Q: What does r²SCAN give for Cu$_{2}$LaSn in #59?
A: The interband ε2 (0.5 eV) is 31, the interband ε2 (0.75 eV) is 34, the interband ε2 (1 eV) is 34, the interband ε2 (1.25 eV) is 31, the interband ε2 (1.5 eV) is 21 and the interband ε2 (2 eV) is 14.

Task: estimate the r2SCAN+rVV10 result for C$_{16}$H$_{28}$Co$_{2}$N$_{2}$O$_{22}$P$_{4}$ in #2.
Answer: volume 9.1 Å³ per atom

Q: What does r2SCAN+rVV10 give for Pb$_{3}$Te$_{6}$ThTl$_{2}$ in #12?
A: The electrons per atom (filled shells, Tl 6s) is 1.9, the band centre from the valence band top (filled shells, Tl 6s) is -4.65 eV, the electrons per atom (filled shells, Tl 6p) is 1.2, the electrons per atom (filled shells, Pb 6s) is 2.0, the band centre from the valence band top (filled shells, Pb 6s) is -7.69 eV and the electrons per atom (filled shells, Pb 6p) is 1.7.

Task: estimate the r²SCAN result for NiPtZn3Sn2 in P63/mmc.
Answer: resistivity times mean free path along worst axis 22.4 ×10⁻¹⁶ Ω m²

Task: estimate the r2SCAN+rVV10 result for Ga$_{2}$MnSTe$_{3}$ in #1.
Answer: largest spin moment within a sphere 4.17 μB

Task: estimate the HSE result for F$_{3}$O$_{3}$V$_{2}$ in #1.
Answer: calculated least direct gap 2.41 eV

Q: What does r²SCAN give for Ag$_{4}$Li$_{3}$Zn$_{2}$ in #164?
A: The formation energy is -0.16 eV per atom.

Task: estimate the r²SCAN result for Au$_{12}$Cu$_{3}$V in #123.
Answer: magnetic moment 0.00 μB per atom